First-principles data

Within PBEsol, CoNi3GeSi3 in Pm, #6 is found to have a volume of 12.0 Å³ per atom.